r2SCAN meta-GGA gives Sr3CaMg8 (space group P3m1) (remark: doubtful: it includes the strain energy of another functional's geometry) an excess enthalpy over a mechanical mixture of P63/mmc CaMg2 and P63/mmc SrMg2 of 3.124 meV/atom. r2SCAN meta-GGA gives SrCaMg4 (space group P6_3mc) (remark: doubtful: it includes the strain energy of another functional's geometry) an excess enthalpy over a mechanical mixture of P63/mmc CaMg2 and P63/mmc SrMg2 of 3.294 meV/atom.